PBE+D3(BJ) gives F8GeSn (space group C2/m) (uniaxial strain ε = -1% along [010]) a total energy per atom referenced to zero strain of 1.071 meV atom⁻¹ and a σ (uniaxial, tension positive) of -2.560 GPa.
LAK gives Al2AsSb (space group P-4m2) (+3% biaxial strain parallel to (001)) a total energy per atom referenced to zero strain of 15.13 meV atom⁻¹ and a mean in-plane normal stress in the tension-positive convention of 2.880 GPa.
PET-MAD-S 1.6 (machine-learned potential) predicts that As2B3P (space group Imm2) (+2.4% biaxial strain parallel to (100)) has a total energy per atom referenced to zero strain of 16.11 meV atom⁻¹ and a mean in-plane normal stress in the tension-positive convention of 7.950 GPa.
GGA-PBE gives AlAsGaSb (space group R3m) (+2% biaxial strain parallel to (10-10)) a total energy per atom referenced to zero strain of 7.401 meV atom⁻¹ and a mean in-plane normal stress in the tension-positive convention of 2.144 GPa.
PET-OMat-S (machine-learned potential) predicts that lanthanum hexaboride (LaB6) (space group Pm-3m) (+3% biaxial strain parallel to (001)) has a total energy per atom referenced to zero strain of 26.53 meV atom⁻¹ and a mean in-plane normal stress in the tension-positive convention of 13.10 GPa.
GFN1-xTB (tight binding) predicts that 4H-germanium (space group P63/mmc) (+2% biaxial strain parallel to (0001)) has a total energy per atom referenced to zero strain of 8.069 meV atom⁻¹ and a mean in-plane normal stress in the tension-positive convention of 2.508 GPa.
PET-OMat-S (machine-learned potential) gives CrNiSe2 (space group P-3m1) (uniaxial strain ε = +1.6% along [1-100]) a total energy per atom referenced to zero strain of 1.047 meV atom⁻¹ and a σ (uniaxial, tension positive) of 1.245 GPa.
PET-OMat-S (machine-learned potential) gives C2SiSn (space group P-4m2) (+0.5% biaxial strain parallel to (100)) a total energy per atom referenced to zero strain of 0.794 meV atom⁻¹ and a mean in-plane normal stress in the tension-positive convention of 1.927 GPa.
Stillinger-Weber (force field) gives Cd4HgS5 (space group P3m1) (+1.6% strain along the [0001] axis, no transverse cell relaxation) a total energy per atom referenced to zero strain of 2.351 meV atom⁻¹ and a σ (uniaxial, tension positive) of 1.876 GPa.
SevenNet-l3i5 (machine-learned potential) gives C2SiW (space group P3m1) (under +1.5% shear between [11-20] and [1-100]) a total energy per atom referenced to zero strain of 0.573 meV atom⁻¹ and a shear stress σs of 1.057 GPa.
GGA-PBEsol gives AgAl2Cu (space group P4mm) (+3% strain along the [100] axis, no transverse cell relaxation) (remark: doubtful) a total energy per atom referenced to zero strain of 5.341 meV atom⁻¹.
PET-OMAD-S (machine-learned potential) predicts that IrAl3 (space group R-3m) (-1.6% uniaxial strain along [1-100]) has a total energy per atom referenced to zero strain of 1.982 meV atom⁻¹ and a σ (uniaxial, tension positive) of -2.531 GPa.